When an O atom (bonded to 2 Ga and 1 Zn; 3.84 Å from the defect) at interstitial H (charge -1; as H on metal; nearest metals In at 1.8 Å, Zn at 2.0 Å, In at 2.8 Å, Ga at 2.9 Å and Zn at 3.2 Å) in a-InGaZnO (In:Ga:Zn = 1:3:2) is calculated with HSE06 on r2SCAN geometries (remark: such values missed their lab check; a learned potential made the glass; usually not the lowest form at this charge), the ¹⁷O quadrupole coupling constant (C_Q) is -2.85 MHz.
When MoO2Cl2 adsorbed on a full inhibitor layer of hexamethyldisilazane (bound by SiMe3(NHSiMe3) → Si2C6H18N* + ½ H2; 1.7 per nm²), less one molecule per cell, on clean TiN(100) surface (in-plane cell area 1.78 nm²) is calculated with transition-state theory on rev-vdW-DF2//r2SCAN+rVV10 (remark: not checked against measurements; its electronic state is in doubt; with estimated vibrations), the Arrhenius activation energy for molecular desorption (400 °C) is 4.24 eV, the log10 k_des (k_des in s⁻¹) for desorption of the intact molecule at 250 °C is -21.8, the log10 k_des (k_des in s⁻¹) for desorption of the intact molecule at 400 °C is -12.7 and the log10 k_des (k_des in s⁻¹) for desorption of the intact molecule at 550 °C is -6.9.
We ran rev-vdW-DF2 on cyclo[CH(CH3)CH2CH2CH2CH2] adsorbed on Sc/Si-terminated ScSi(010) (axes c < a < b) (remark: this method missed its lab check) and found that its ΔE_ads (negative for stable adsorption) is -0.66 eV and its formation energy w.r.t. CH4(g) + H2(g) is 3.34 eV.
When the etch step (*O)SiF3 + CF4(g) → *OCF3 + SiF4(g) (CF4 breaking the last Si-O back bond; once the site has reacted with 2 HF) on low-cristobalite SiO2(101) surface with 4.9 F per 100 Å² (A_cell = 1.63 nm²) is calculated with transition-state theory on HSE06-D3(BJ)//r2SCAN+rVV10 with a ωB97M-V cluster correction (remark: r2SCAN+rVV10 missed its lab check on barriers), the log10 of the reaction rate per free site in s⁻¹ from the gas phase at 1 Torr and 25 °C is -60.8, the log10 of the reaction rate per free site in s⁻¹ from the gas phase at 1 Torr and 250 °C is -34.2, the log10 of the reaction rate per free site in s⁻¹ from the gas phase at 1 Torr and 600 °C is -19.9 and the base-10 logarithm of the first-order rate constant in s⁻¹ for reaction of the adsorbed reactant at 25 °C is -51.4.